We ran PBEsol on Mo substituting for Si at the coincidence interface of tetragonal WSi2(110) with Ti-terminated TiN(111) (one solute atom per 0.71 nm², matched at 4:9 surface cells, rotated by 0.2°, TiN strained by 1.2% and 0.4%) (remark: not checked against measurements; an idealized interface, with no sites tried inside the TiN) and found that its segregation energy at the most stable site, relative to a substitutional site in bulk WSi2 (negative = favorable segregation) is -2.50 eV.
We ran r²SCAN+rVV10 on wurtzite Zn0.67Mg0.33O with Ca on 16.7% of the cation sites (stress-free, one quasi-random Zn24Mg16Ca8O48 cell) (remark: not checked against measurements) and found that its vL along c at constant D is 6.45 km s⁻¹.
We ran r2SCAN on an In atom (neighbours O at 2.05, 2.09, 2.13, 2.15 and 2.15 Å; nearest metal Ga at 2.92 Å) in amorphous multicomponent oxide with In, Ga and Zn cations in a mole ratio of 1:3:2 (no defects, quench #8) (remark: not checked against measurements; a learned potential made the glass) and found that its initial-state In 1s core-level binding energy shift relative to the In average in the defect-free film is 0.11 eV.
We ran rev-vdW-DF2 on the band of the O-H stretch of OH bonded to Hf (one mode per cell) at the reacting site after the step Hf-O-H* + GaMe3 → Hf-O-GaMe2* + CH4 (earlier: HfCl4 binds at O-H and loses Cl as HCl, then H2O replaces the grafted group's Cl with OH, releasing HCl (three times)) on α-cristobalite SiO2(101) with 4.9 single silanols per nm² (1.6 nm² cell) (remark: not checked against measurements; the product may have lower forms) and found that its infrared intensity I⊥ (per cell, field perpendicular to the surface plane) is 5.3 km/mol.
When an In atom (neighbours O at 2.10, 2.12, 2.23, 2.24 and 2.26 Å; nearest metal Ga at 3.11 Å; 1.98 Å from the defect) at an O vacancy with one H 3.6 Å away (charge 0; as H on metal; the missing O was bonded to 1 In, 1 Ga and 2 Zn; the metals nearest to the vacant site are In at 2.0 Å, In at 2.0 Å, Zn at 2.1 Å, Ga at 2.6 Å and Zn at 3.3 Å) in amorphous multicomponent oxide with In, Ga and Zn cations in a mole ratio of 1:1:2 is calculated with LAK on r²SCAN geometries (remark: a learned potential made the glass; it may ionize in a larger cell; this form is never the stable one in HSE06), the s contribution to the local spin moment in the PAW sphere is 0.047 electrons, the p component of the local spin magnetization in the PAW sphere is 0.033 electrons and the local d spin magnetization in the PAW sphere is 0.009 electrons.
We ran detailed balance with unit sticking on RPBE//rev-vdW-DF2 on cyclo[CH2CH2CH2CHCH] adsorbed on Ir(100) (remark: the same calculation in rev-vdW-DF2 missed its lab check on binding energies) and found that its desorption rate constant at 200 °C, log10(k/s⁻¹) is 12.2, its desorption rate constant at 300 °C, log10(k/s⁻¹) is 13.2 and its desorption rate constant at 400 °C, log10(k/s⁻¹) is 13.8.
When the band of the twist of CH2 bonded to two C (one mode per cell) at the reacting site after the step O-H* + Si(nPr)Cl3 → O-Si(nPr)Cl2* + HCl on hydroxylated α-Al2O3(0001), with 15.3 bridging OH per nm² (1.4 nm² cell) is calculated with PBEsol (remark: not checked against measurements; the product may have lower forms; rough, from few k-points), the sum of the two in-plane components of the infrared intensity per cell is 1.8 km/mol.
When the reaction Al(dmap)(CH3)* → Al(dmap)* + CH3* on Al/Cu-terminated θ-CuAl2(101) (dmap: 1-dimethylamino-2-propoxide) is calculated with RPBE//rev-vdW-DF2 (remark: this method puts whole depositions too far uphill), the energy of reaction with all species adsorbed separately is 0.19 eV.
We ran r²SCAN on HSE06 geometries on tin-site silver in rutile SnO2 (charge -1, spin 1, about D2h symmetry, nucleus: O with 3 Sn at 2.04 to 2.08 Å, 4.69 Å from the atom with the most spin, mean of 2 alike) and found that its ¹⁷O NQCC is 6.26 MHz and its integrated spin magnetization in the atom's Voronoi volume is 0.018 electrons.
When an O atom (neighbours Ga at 1.88 Å (which has 4 O), Ga at 2.04 Å (4 O), Ga at 2.04 Å (4 O), In at 2.19 Å (6 O); 2.34 Å from the defect) at interstitial H (charge -1; as H on metal; nearest metals Ga at 1.6 Å, Ga at 1.9 Å, Ga at 2.6 Å, Ga at 2.9 Å and Ga at 3.0 Å) in indium gallium oxide (amorphous, 1 In per 5 Ga) is calculated with HSE06 on r²SCAN geometries (remark: such values missed their lab check; a learned potential made the glass; usually not the lowest form at this charge; the sign means little, as η is near 1), the NQCC C_Q for ¹⁷O is -2.36 MHz and the quadrupolar asymmetry is 0.94.
We ran HSE06 on magnesium-site vanadium in periclase (MgO) (spin state with total moment 1 μB for defect charge +2 and 2 μB for defect charge +1) (remark: such barriers missed their lab check, and real ones can be far lower) and found that its classical electron trapping barrier from configuration-coordinate potential energy curves, defect charge +2 before capture is 2.29 eV, its electron capture barrier from Marcus theory (initial charge state +2) is 2.36 eV and its Marcus-theory energy barrier to hole capture, initial charge +1 is 0.06 eV.
We ran r²SCAN+rVV10 on α-In2Se3-type AlInSe3 QL, atomic order Se-Al-Se-In-Se (bottom first) (fixed-cell uniform reversal beginning at 4-fold metal down, 6-fold up, s measured as path length over all atoms, polar form with bottom 4-fold metal) (remark: not checked against measurements) and found that its ΔV at s = 0.35 Å (vacuum above minus vacuum below) is -1.54 V, its ΔV at s = 0.71 Å (vacuum above minus vacuum below) is -1.45 V, its ΔV at s = 1.07 Å (vacuum above minus vacuum below) is -1.31 V, its ΔV at s = 1.43 Å (vacuum above minus vacuum below) is -1.12 V, its ΔV at s = 1.8 Å (vacuum above minus vacuum below) is -0.87 V and its ΔV at s = 2.16 Å (vacuum above minus vacuum below) is -0.52 V.